* Ba$_2$SnOS$_3$ [#71]: PBEsol (remark: doubtful) hole effective mass m$_h$* harmonically averaged over directions 0.680 m_e
* SnCdTeSe [#123]: PET-OMat-S (machine-learned potential) volume per atom 28.5 Å³ per atom
* KIrS$_2$ [#166]: PBEsol C$_{13}$ 43.91 GPa, C$_{33}$ 85.22 GPa, C$_{44}$ 36.83 GPa, Voigt-Reuss-Hill Poisson ratio ν$_{VRH}$ 0.262, longitudinal sound velocity v$_l$ (polycrystalline) 4.629 km/s, speed of sound (shear waves, polycrystal) 2.629 km/s
* BaSrCa$_2$Se$_8$ [#89]: SevenNet-l3i5 (machine-learned potential) (remark: without LO-TO splitting) highest-frequency Γ mode without LO–TO splitting 208 cm^-1
* Pb4CdS3Se2 [R3m], +1.5% biaxial strain in the (11-20) plane, other dimensions held: HSE06 calculated direct band gap 1.252 eV, strain energy 3.286 meV atom⁻¹, average in-plane stress (σ$_{xx}$ + σ$_{yy}$)/2 (tensile > 0) 1.031 GPa
* Mn$_2$FeCoC$_4$ [#82]: MACE-MPA-0 (machine-learned potential) volume per atom 9.2 Å³ per atom
* InGaMgS$_4$ [#160]: SevenNet-l3i5 (machine-learned potential) lowest optical-branch frequency at the BZ center (negative for an imaginary mode) 53.03 cm^-1
* C$_7$H$_4$NiO$_2$S$_7$ [#15]: r2SCAN hole effective mass m$_h$* harmonically averaged over directions 3.969 m_e
* Ba$_2$BiSb$_3$O$_8$ [#8]: PBEsol+D3 calculated bandgap energy 2.93 eV
* HgSb2SeSCl2 [Cm], -2% biaxial strain in the (100) plane: r2SCAN calculated direct band gap 1.204 eV
* Fe$_5$Co$_6$In [#71], (001) plane strained biaxially by -1.6%: PBEsol magnetic moment 1.93 μB/atom
* Bi$_2$Se [#164], +0.75% [11$\bar{2}$0]/[1$\bar{1}$00] shear strain: HSE06+D3(BJ) calculated bandgap energy 0.00 eV